{"compound": "PdRuV6", "space_group": "Pm-3, cubic", "method": "MACE-MPA-0 (machine-learned potential)", "Voigt–Reuss–Hill shear modulus [GPa]": 74.09, "modulus of elasticity (Hill average) [GPa]": 196.2, "single-crystal elastic constant C11 [GPa]": 303.2, "single-crystal elastic constant C12 [GPa]": 127.5, "single-crystal elastic constant C44 [GPa]": 66.13, "Poisson's ratio νH in the Hill approximation": 0.324}
{"compound": "InCo2Ta", "space_group": "P4/mmm, tetragonal", "method": "PET-OMat-S (machine-learned potential)", "Voigt–Reuss–Hill shear modulus [GPa]": 51.96, "modulus of elasticity (Hill average) [GPa]": 139.2, "single-crystal elastic constant C11 [GPa]": 205.0, "single-crystal elastic constant C12 [GPa]": 149.2, "single-crystal elastic constant C13 [GPa]": 106.2, "single-crystal elastic constant C33 [GPa]": 182.2}
{"compound": "CuZrMg2", "space_group": "I4/mmm, tetragonal", "method": "EAM (force field)", "Voigt–Reuss–Hill shear modulus [GPa]": 29.59, "modulus of elasticity (Hill average) [GPa]": 79.26, "single-crystal elastic constant C11 [GPa]": 121.0, "single-crystal elastic constant C12 [GPa]": 56.76, "single-crystal elastic constant C13 [GPa]": 75.33, "single-crystal elastic constant C33 [GPa]": 88.16}
{"compound": "CaPtGe2", "space_group": "R-3m", "method": "MACE-MPA-0 (machine-learned potential)", "Voigt–Reuss–Hill shear modulus [GPa]": 19.08, "modulus of elasticity (Hill average) [GPa]": 52.14, "single-crystal elastic constant C11 [GPa]": 144.4, "single-crystal elastic constant C12 [GPa]": 77.69, "single-crystal elastic constant C13 [GPa]": 33.19, "single-crystal elastic constant C33 [GPa]": 69.97}
{"compound": "Ta4Mo3", "space_group": "C2/m", "method": "MACE-MPA-0 (machine-learned potential)", "Voigt–Reuss–Hill shear modulus [GPa]": 85.66, "modulus of elasticity (Hill average) [GPa]": 232.2, "Poisson's ratio νH in the Hill approximation": 0.356, "polycrystalline longitudinal sound velocity [km s⁻¹]": 5.202, "speed of sound (shear waves, polycrystal) [km s⁻¹]": 2.463, "Debye temperature ΘD from the average sound velocity [K]": 320.9}
{"compound": "AlPtBa2", "space_group": "R3m, rhombohedral", "method": "MACE-MPA-0 (machine-learned potential)", "Voigt–Reuss–Hill shear modulus [GPa]": 7.71, "modulus of elasticity (Hill average) [GPa]": 20.10, "single-crystal elastic constant C11 [GPa]": 39.71, "single-crystal elastic constant C12 [GPa]": 19.11, "single-crystal elastic constant C13 [GPa]": 5.69, "single-crystal elastic constant C33 [GPa]": 23.17}
{"compound": "Ti5Fe4Au", "space_group": "P4/mmm", "method": "SevenNet-0 (machine-learned potential)", "Voigt–Reuss–Hill shear modulus [GPa]": 26.91, "modulus of elasticity (Hill average) [GPa]": 76.18, "single-crystal elastic constant C11 [GPa]": 214.1, "single-crystal elastic constant C12 [GPa]": 125.9, "single-crystal elastic constant C13 [GPa]": 121.9, "single-crystal elastic constant C33 [GPa]": 187.2}
{"compound": "ZnCsP", "space_group": "P-6m2, hexagonal", "method": "r²SCAN", "Voigt–Reuss–Hill shear modulus [GPa]": 25.64, "modulus of elasticity (Hill average) [GPa]": 62.88, "single-crystal elastic constant C11 [GPa]": 99.70, "single-crystal elastic constant C12 [GPa]": 28.16, "single-crystal elastic constant C13 [GPa]": 9.00}